First-principles data

When the gas-phase ligand exchange RhCl(CO)2 + SiF4 → RhF(CO)2 + SiClF3 is calculated with transition-state theory with Eckart tunneling on PW6B95-D3(BJ)//ωB97X-D3(BJ) (remark: not checked against measurements; in ωB97M-V at 300 °C it's limited by the products' separation, so only an upper bound; overstated, as the saddle lies below the reactants), the log10 of the high-pressure-limit rate constant (cm³ molecule⁻¹ s⁻¹) at 100 °C is -25.6, the log10 of the high-pressure-limit rate constant (cm³ molecule⁻¹ s⁻¹) at 200 °C is -22.0, the log10 of the high-pressure-limit rate constant (cm³ molecule⁻¹ s⁻¹) at 300 °C is -19.6 and the log10 of the high-pressure-limit rate constant (cm³ molecule⁻¹ s⁻¹) at 400 °C is -17.9.

We ran r²SCAN on an O atom (of a hydroxyl; neighbours Ga at 1.82 Å (which has 4 O), Ga at 1.85 Å (4 O); H at 1.089 Å; 1.09 Å from the defect) at an O vacancy with two H 2.7 and 4.2 Å away (charge +2; as one H on metal and a hydroxyl; the missing O was bonded to 3 Ga; the metals nearest to the vacant site are Ga at 2.0 Å, Ga at 2.1 Å, Ga at 2.4 Å, Ga at 2.8 Å and Ga at 3.4 Å) in amorphous oxide of Ga and Zn in the atomic ratio 5:1 (remark: such values missed their lab check; a learned potential made the glass) and found that its oxygen-17 quadrupolar coupling C_Q is 5.95 MHz and its quadrupole asymmetry parameter η is 0.31.

We ran HISS on Zn on Hf's site near the interface of amorphous HfO2 on amorphous InGaZn4O7 (1.1 Å into the amorphous HfO2 from interface 2, at a site bonded to 6 O) (remark: one site in one model; a metastable level in HSE06; involves a charge at which the stack's own anions bond to each other; the same calculation in HSE06 missed its lab check) and found that its 0/-1 trap level above the valence band edge of amorphous InGaZn$_4$O$_7$ is 1.95 eV.

We ran PBEsol on tantalum at the Σ7 (111) twist boundary in face-centered cubic copper (one solute atom per 1.16 nm²) (remark: the same calculation in r2SCAN missed its lab check) and found that its impurity segregation energy from substitutional solution in bulk copper, energetically most favourable site (negative if bound) is -0.32 eV.